LAK + Landauer transport run on Al-substituted Σ27 (1 -4 1)/(-11 -4 5) asymmetric boundary (Ru site, θ = 35.4°) of CsCl-type RuAl, lowest arrangement found, 1.77 antisite atoms per nm² (remark: the same calculation in r2SCAN missed its lab check on pure metals' clean boundaries) finished: ASR (area-specific resistance) = 1.69 fΩ m², mean probability of electron backscattering into the (1 -4 1) grain for incidence from that grain = 68.5 %, mean probability of electron backscattering into the (-11 -4 5) grain for incidence from that grain = 69.6 %, Landauer–Büttiker conductance per unit area = 0.4098 ×10¹⁵ S/m²
rev-vdW-DF2 run on a-SiO₂ (4.1 OH/nm²), band of the O-H stretch of OH bonded to Si (2 modes per cell), 1.5 nm² cell (remark: not checked against measurements; one small patch, and a learned potential made the glass) finished: integrated IR absorption intensity per cell, polarised along the surface normal = 61 km/mol
RPBE//rev-vdW-DF2 run on the reaction Al(N(CH3)2)3(g) + Ir(CH2CHCH2)(CO)3(g) → IrAl(s) + 3 CH3NCH2(g) + 3/2 C2H4(g) + 3 CO(g) + H2(g) (remark: this method missed its lab check, putting depositions too far uphill) finished: ZPE-uncorrected reaction energy (electronic energies only) = 3.53 eV, Gibbs free energy of reaction at 200 °C and 1 bar partial pressure of each gas = -1.70 eV, Gibbs free energy of reaction at 300 °C and 1 bar partial pressure of each gas = -2.65 eV, Gibbs free energy of reaction at 400 °C and 1 bar partial pressure of each gas = -3.59 eV
HSE06-D3(BJ)//r2SCAN+rVV10 run on Si₀.₅Ge₀.₅(100)-(2×1) slab with every dimer atom bonded to a single Cl, etch step (*Si)GeCl3 + Cl2(g) → *SiCl + GeCl4(g) (Cl2 breaking the last Ge-Si back bond; once the site has reacted with 2 Cl2), at a site where one Ge atom starts bonded to Cl at 2.17, Cl at 2.17, Cl at 2.17, Si at 2.52 Å, 1.22 nm² cell (remark: not checked against measurements; includes the strain of a crowded layer; one random arrangement of the alloy) finished: ΔE_rxn (separated reactants → separated products) = -3.41 eV